crystal, symmetry, functional, remark, "computed lowest unoccupied minus highest occupied band energy on the Brillouin-zone sampling grid (can exceed the band gap, 0 if smaller than 0.1 eV) [eV]"
Co₆HfGe₆, P6/mmm, DFT-PBE, -, 0.00
Eu4SrSe5, C2/m, PBE+U, -, 0.96
BaVF5, Pmma, DFT-r2SCAN, -, 0.97
MoCoCa₂O₆, I4/m, PBE+U, -, 1.73
Pb₃NiLu₅, P6₃/mcm, DFT-PBE, -, 0.00
HgMnV3O10, C2/m, DFT-r2SCAN, -, 0.55
TlNiO2, P63/mmc, PBE+U, -, 0.00
Ir₂FeSr₇O₁₂, R32, PBE+U, -, 0.00
NiCrBi₂O₆, C2/c, PBE+U, -, 0.34
VTiMn₄O₈, P1, DFT-r2SCAN, -, 0.11
FeWB, Pnma, DFT-PBE, -, 0.00
Cu₁₀MnPr, Cmmm, DFT-PBE, 4f levels left out, 0.00
Mn7CoCr4O16, C222, PBE+U, -, 1.24
GaNi₂PO₆, Cmcm, DFT-r2SCAN, -, 1.66
Co₃FeSmB, P6/mmm, DFT-PBE, 4f levels left out, 0.00
Cr₃MnCa₂O₉, P2₁/m, PBE+U, -, 0.00
V₃Li₂O₇, Fmmm, PBE+U, -, 1.04
Nb₄Co₂K₂O₁₃, C2/m, PBE+U, -, 1.91
Fe₂CuBa₂O₅, Immm, DFT-r2SCAN, -, 0.00
Ca4Fe6O13, Fmm2, DFT-r2SCAN, -, 2.24
SnFeLiO₄, Imma, DFT-r2SCAN, -, 1.04
Al₉Co₂Ba, P6/mmm, DFT-PBE, -, 0.00
Sn₆Co₆OsY₄, Im-3m, DFT-PBE, -, 0.00
Co₇Pr₃B₂, P6₃/mmc, DFT-PBE, 4f levels left out, 0.00
6H-CoIr₂Ba₃O₉, -, PBE+U, -, 0.00
Nb₂Ni₃O₈, C2/c, DFT-r2SCAN, -, 2.33
Al₈Mn₄Zr, I4/mmm, DFT-PBE, -, 0.00
CrCu₂GeO₅, P4/nmm, PBE+U, -, 0.00
La11MnNi3Ge6, Cm, DFT-PBE, -, 0.00
Cr₂PbO₄, Ama2, PBE+U, -, 0.60
sarcopside-type Fe₃P₂O₈, -, PBE+U, -, 3.61
Sn₂IrIn₂Eu, Cmcm, PBE+U, -, 0.00